Computed values

With PBEsol ΔSCF on r²SCAN+rVV10 geometries, we obtain for a surface O atom (bonded to Si, and to Si of the adsorbate; 0.3 Å below the adsorbate-free surface's top heavy atom) beside the adsorbed product of the step O-SiMe3* + O3 → O-SiMe2(OOOMe)* (earlier: SiMe3(NMe2) binds at O-H and loses NMe2 as HNMe2) on α-cristobalite SiO2(101) surface with 4.9 single silanol groups per nm² (coverage 0.61 × 10¹⁴ cm⁻²) (remark: its lab check passed, but had no case like this; the product may have lower forms) a BE(O 1s) relative to E_vac of the surface prior to adsorption (single-line experimental calibration) of 537.84 eV and an O 1s chemical shift referenced to the substrate's own O 1s line of -0.10 eV.
Calculations on a surface O atom (bonded to 2 Hf, and to Hf of the adsorbate; 0.6 Å below the adsorbate-free surface's top heavy atom) beside the adsorbed product of the step O-H* + HfCl4 → O-HfCl3* + HCl on hydroxylated monoclinic HfO2(-111), with 2.3 terminal OH and 2.3 bridging OH per nm² (coverage 0.76 per nm²) with r²SCAN ΔSCF on r²SCAN+rVV10 geometries (remark: its lab check passed, but had no case like this; the product may have lower forms) yield a BE(O 1s) relative to E_vac of the surface prior to adsorption (single-line experimental calibration) of 535.06 eV, an O 1s chemical shift referenced to the substrate's own O 1s line of -0.14 eV, an initial-state contribution to the substrate-referenced oxygen 1s binding-energy shift of -0.18 eV and a final-state contribution to the O 1s core-level shift relative to the substrate peak of 0.04 eV.
Calculations on a surface O atom (bonded to H and 2 Al; donating an H bond to O; 2.5 Å below the adsorbate-free surface's top heavy atom) beside intact adsorbed GaCl3 on amorphous Al2O3 with 7.2 OH per nm² (coverage 0.90 per nm²) with r²SCAN ΔSCF on r²SCAN+rVV10 geometries (remark: its lab check passed, but had no case like this; one small patch, and a learned potential made the glass; the surface is metastable, as it has a lower form; a bond of the surface opens) yield a BE(O 1s) relative to E_vac of the surface prior to adsorption (single-line experimental calibration) of 537.99 eV, an O 1s chemical shift referenced to the substrate's own O 1s line of 1.96 eV, an initial-state contribution to the substrate-referenced oxygen 1s binding-energy shift of 1.38 eV and a final-state contribution to the O 1s core-level shift relative to the substrate peak of 0.58 eV.